Calculated properties

trigonal ScHf$_{2}$N$_{3}$ [No. 164], (10$\bar{1}$0) face, film thickness 11.0 Å by DFT-r2SCAN → average distance from each atom to its closest neighbor 2.129 Å, z$_{max}$ − z$_{min}$ of the slab's atomic positions 9.858 Å, minimum distance between any two atoms 1.952 Å
monoclinic La$_{3}$YTe$_{4}$O$_{4}$ [No. 5] by DFT-r2SCAN → density ρ 6.495 g/cm^3, average distance from each atom to its closest neighbor 2.514 Å, lattice parameter a 6.304 Å, unit-cell edge length b 13.92 Å, c lattice constant 6.292 Å, lattice angle β of the conventional cell 90.36 degrees
tetragonal GeScBiTe$_{4}$ [No. 119] by DFT (LDA) → E$_{form}$ -0.4 eV per atom
monoclinic In$_{2}$Al$_{4}$P$_{5}$Sb [No. 8], neutral P-on-Al antisite (site 4 of 4), 36 atoms/cell by GW (G₀W₀@r2SCAN) → calculated largest eigenvalue gap in the neighborhood of the Fermi level 0.690 eV, calculated energy of the lowest unoccupied state relative to the highest occupied state 0.690 eV